DFT results

Within PBE0, monoclinic ZnN2H4Se in #4 is found to have a computed widest gap near the Fermi level of 4.384 eV and a computed gap between filled and empty levels of 4.384 eV.